First-principles data

- SbP₅ [P2₁/m, No. 11]: DFT (r2SCAN) formation energy 0.09 eV/atom
- HfZr₂TiN [P4/mmm, No. 123]: DFT (r2SCAN) formation energy -0.78 eV/atom
- Mn₂Ni₉Sn [P4/mmm, No. 123]: DFT (r2SCAN) formation energy -0.17 eV/atom
- Mn₅Ir [Cmmm, No. 65]: DFT (r2SCAN) formation energy -0.23 eV/atom
- Cu₂PdSnSe₄ [I-42m, No. 121]: DFT (r2SCAN) formation energy -0.27 eV/atom
- Ca₁₁Sb₁₀ [I4/mmm, No. 139]: r²SCAN+rVV10 formation energy -1.13 eV/atom
- PdAuZnAl [P4mm, No. 99]: DFT (r2SCAN) formation energy -0.53 eV/atom
- YMgPt₄ [F-43m, No. 216]: DFT (r2SCAN) formation energy -0.97 eV/atom
- PrNi₃In₆ [Pmmn, No. 59]: DFT (r2SCAN) formation energy -0.36 eV/atom
- La4BiNSe2 [Cmcm]: r²SCAN+rVV10 formation energy -1.81 eV/atom
- Hf₅Mn₇ [P-3m1, No. 164]: DFT (r2SCAN) formation energy -0.12 eV/atom
- Ba5Ga2Al3Ge [P-6m2]: DFT (r2SCAN) formation energy -0.49 eV/atom